Simulation summary

Q: What does rev-vdW-DF2 give for solid Ti(C14H16Ge) (C14H16Ge has SMILES [CH3][Ge]([CH3])([C]1=CC=CC=C[CH-]1)[c-]1cccc1) (molecular solid, space group: Pnma, formula units per primitive cell: 4) (remark: this method missed its lab check on differences between like compounds; this functional's sublimation energies depend on the pseudopotentials)?
A: The static sublimation energy (no vibrations) is 110.0 kJ/mol, the sublimation enthalpy at 298 K (estimated as the static energy minus 2RT) is 105.1 kJ/mol, the energy to separate the crystal into unrelaxed molecules is 111.6 kJ/mol and the energy change of a free molecule on relaxing from its shape in the crystal is -1.6 kJ/mol.

Q: What does PBEsol + defect scattering theory give for Pd on Al's site in PdAl (P213) (remark: not checked against measurements)?
A: The residual resistivity in the dilute limit is 43.7 μΩ cm per at.%.

Q: What does r²SCAN give for La/Ta co-substituted ZrO2 (monoclinic, P21/c) with cation fractions of 6.25% and 6.25%, respectively (zero pressure, one Zr28La2Ta2O64 SQS) (remark: not checked against measurements)?
A: The mean optical permittivity is 4.87.

Q: What does PBEsol on r2SCAN geometries give for a single interstitial Tl atom in a-InGaZnO4 (+1 charge state, average over supercells) (remark: not checked against measurements; a learned potential made the glass; charge or spin leaves the guest in some cells; a lower path may be missing)?
A: The barrier to migrate 10 Å from its lowest site is 2.55 eV.

Task: estimate the ωB97M-V//ωB97X-D3(BJ) result for the gas-phase electron-impact dissociative ionization e + RhBr(CO) → RhBr⁺ + CO + 2e (remark: not checked against measurements).
Answer: thermochemical threshold energy at 0 K 10.41 eV

Task: estimate the r²SCAN result for Si2 W1 (I4/mmm) (C11b crystal stretched along [100] under a constant background P = −2 GPa, stress and strain given as increments from the hydrostatic state, all other stress increments relaxed to zero) (remark: past the first instability in r2SCAN).
Answer: shortest Si-Si distance (among the unstrained crystal's neighbours, at the highest stress) 2.51 Å, longest Si-Si distance (among the unstrained crystal's neighbours, at the highest stress) 2.77 Å, shortest W-Si distance (among the unstrained crystal's neighbours, at the highest stress) 2.6 Å and longest W-Si distance (among the unstrained crystal's neighbours, at the highest stress) 2.73 Å

Task: estimate the RPBE//rev-vdW-DF2 result for NO adsorbed on Rh(111) (remark: the same calculation in rev-vdW-DF2 missed its lab check on binding energies).
Answer: harmonic free energy of adsorption at 10 Pa (200 °C) -0.76 eV, harmonic free energy of adsorption at 10 Pa (300 °C) -0.51 eV and harmonic free energy of adsorption at 10 Pa (400 °C) -0.26 eV

Task: estimate the PBE0-D3(BJ)//ωB97X-D3(BJ) result for the B(OH2)⁺ + Cl + 2e⁻ channel in electron ionization of gaseous BCl(OH2) (remark: not checked against measurements).
Answer: thermochemical threshold energy at 0 K 11.44 eV

Task: estimate the PBEsol on HSE06 geometries result for Va_{Y} in cubic Y2O3 (Ia-3) (charge +2, spin 3/2, on the Y site with 6 O at a mean 2.28 Å, about C2 symmetry, nucleus: O with 3 Y at 2.17 to 2.23 Å, 3.13 Å from the atom with the most spin, mean of 2 alike) (remark: the state is in doubt; the ground state is unsure).
Answer: isotropic ¹⁷O hyperfine coupling a -2.71 MHz, axial ¹⁷O hyperfine coupling b (A∥ = a + 2b) -6.93 MHz, quadrupole coupling eQVzz/h of ¹⁷O 1.72 MHz and net spin on the atom (in its Voronoi cell) 0.159 electrons

Task: estimate the r2SCAN-D4//ωB97X-D3(BJ) result for the gas-phase reaction Si(CH3)3(N(CH3)2) + SiF(OH)(OSiH3)2 → Si(CH3)3(OSiF(OSiH3)2) + HN(CH3)2 (second reactant: a molecular model of a silanol beside a fluoride; surface modeled: silica) (remark: not checked against measurements).
Answer: reaction enthalpy at 298 K -76.7 kJ/mol

Q: What does scalar-relativistic ωB97M-V give for an isolated pair of neutral S and Xe atoms (lowest electronic state found, relative to the separate atoms) (remark: not checked against measurements)?
A: The interaction energy (3.25 Å apart) is 0.018 eV.

Task: estimate the LDA on r2SCAN+rVV10 geometries result for free-standing Al2O3(001) (θ parent phase, C2/m, thickness of 4 cation layers) (clean slab, indexed to a 11.8 × 2.9 × 5.6 Å bulk cell) (remark: not checked against measurements; it may have no barrier to the lower form; only metastable).
Answer: surface energy (mean of both faces) 2.56 J/m2, energy relative to the bulk α (corundum, R-3c) phase 811.0 meV per cation and magnitude of the difference between its faces' vacuum levels 0.00 eV

Q: What does optB88-vdW//r2SCAN+rVV10 give for the reaction Hf(MeCp)2Me(OMe) → Hf(MeCp)2(OMe)* + Me* (Hf(MeCp)2Me(OMe) = methoxo(methyl)bis(methylcyclopentadienyl)hafnium) at a full inhibitor layer of 3-hexyne (bound by hexyne → C6H9* + ½ H2; 3.4 per nm²) on W(110) (clean surface) (in-plane cell area 1.48 nm²) (remark: not checked against measurements)?
A: The transition-state energy (relative to the separated reactants) is 2.13 eV, the activation barrier (from the adsorbed state) is 3.05 eV and the shift of the transition-state energy by the inhibitor (inhibited less uninhibited surface, each at its best site) is 4.54 eV.

Q: What does ωB97M-V//ωB97X-D3(BJ) give for the gas-phase dissociation CoClBr2⁺ (rearranged) → CoBr2 + Cl⁺ (remark: not checked against measurements; unsure, as CCSD(T) disagrees; an electronic state is unsure)?
A: The dissociation energy at 0 K is 5.05 eV.

Task: estimate the r²SCAN result for B1 N1 (F-43m) (under (111)[-1-12] shear, all other stress components relaxed) (remark: on a k-mesh that may miss the band edges).
Answer: calculated band gap (at 17.5% shear strain) 3.38 eV, calculated band gap (at 21% shear strain) 2.98 eV, calculated band gap (at 23.2% shear strain) 2.67 eV, calculated band gap (at 24% shear strain) 2.53 eV, calculated band gap (at 24.5% shear strain) 2.45 eV and calculated band gap (at 24.9% shear strain) 2.32 eV

Task: estimate the HSE06-D3(BJ)//r2SCAN+rVV10 with a ωB97M-V cluster correction result for the etch step (*O)2SiF2 + ClF3(g) → (*O)SiF3 + *OClF2 (ClF3 breaking the Si-O back bond; once the site has reacted with 1 HF) on fluorine-covered α-cristobalite SiO2(101) at 4.9 F atoms/nm² (A_cell = 1.63 nm²) (remark: r2SCAN+rVV10 missed its lab check on barriers; a lower path may exist).
Answer: activation barrier (from the adsorbed state) 0.96 eV, transition-state energy (relative to the separated reactants) 0.68 eV and overall barrier (largest rise from any state to a later one) 1.04 eV

Q: What does r2SCAN+rVV10 give for an O atom (in Cl2MoO2; bonded to Mo, and to Si of the surface) of reacted MoO2Cl2 (inserted into a surface Si-Si bond) on (OH + H)/Si(100)-(2×1) (one pair per dimer, all OH on one side of the row) (coverage 0.85 × 10¹⁴ cm⁻²) (remark: other products may be lower)?
A: The bond length O-Mo is 1.85 Å, the bond length O-Si (to the surface) is 1.67 Å and the height above the adsorbate-free surface's top heavy atom is -0.4 Å.

Task: estimate the harmonic transition-state theory on optB88-vdW//rev-vdW-DF2 result for the reaction Co(Me-amd)2* → Co(CH3NC(CH3)NCH2)(Me-amd)* + H* on Co(0001) (Me-amd: N,N'-dimethylacetamidinate) (remark: the same calculation in rev-vdW-DF2 missed its lab check on barriers).
Answer: log10 of the forward rate constant in s⁻¹ (200 °C) 6.1, log10 of the forward rate constant in s⁻¹ (300 °C) 7.3, log10 of the forward rate constant in s⁻¹ (400 °C) 8.1, log10 of the backward rate constant in s⁻¹ (300 °C, per site at unit coverages) 7.0 and log10 of the reaction probability per collision from the gas (300 °C) 0.0

Task: estimate the r2SCAN+rVV10 result for a Pca2_1 Hf0.5Zr0.5O2 (011) slab in vacuum (3 cation layers) (bulk P ∥ c, alternating Hf/Zr planes, unpassivated, faces labeled by P as cut) (remark: not checked against measurements).
Answer: energy of the crystal that it was cut from relative to the bulk monoclinic (P21/c) phase 38.7 meV per cation

Q: What does RPBE on r2SCAN+rVV10 geometries give for one Sn atom on free-standing graphene with a divacancy whose 4 rim atoms are replaced by O (remark: the same calculation in r2SCAN+rVV10 missed its lab check)?
A: The binding energy (at its deepest site, against the free atom, positive if bound) is 0.51 eV, the energy relative to the free atom (at the transition state for passing through) is 1.49 eV, the energy relative to an adatom on the pristine sheet (at its deepest site) is -0.54 eV and the energy relative to an adatom on the pristine sheet (at the transition state for passing through) is 1.46 eV.

Task: estimate the r2SCAN-D4/SMD//B3LYP-D4 result for the aqueous cleavage of the Si-H bond of Si(SiH3)F2-H (a cluster model of silicon) by HF2⁻ (3 further explicit waters, etchant at 1 mol/L, associative path) (remark: this method missed its lab check; the change with temperature is unreliable).
Answer: log10 of the Eyring rate per bond in s⁻¹ (80 °C, 1 mol/L of etchant) 8.2

Task: estimate the RPBE on r2SCAN geometries result for a single interstitial Ru atom in a-TiB2 (atom relaxed after insertion at the largest voids, unweighted mean over sites) (remark: not checked against measurements; a learned potential made the glass; the glass settled further at some sites).
Answer: solution energy (against bulk Ru) -1.01 eV

Task: estimate the DD-PBE0 + transition-state theory with r2SCAN prefactors result for interstitial H in amorphous In2O3 (180-atom sample no. 4) (remark: a learned potential made the glass; the activation energy is too high, to judge by measurements).
Answer: activation energy of the defect's diffusivity (charge +1, 100 to 400 °C) 1.31 eV and log10 of the diffusivity's Arrhenius prefactor in cm²/s (charge +1, 100 to 400 °C) -1.0

Q: What does r²SCAN give for the (O_{N} + Va_{N}) complex in wurtzite AlN (P6_3mc) (charge 0, atom: N with 4 Al at 1.88 to 1.93 Å, 3.0 Å from the defect)?
A: The Bader charge of N (ground state) is -2.40 e and the change in the Bader charge of N (from the perfect crystal) is 0.00 e.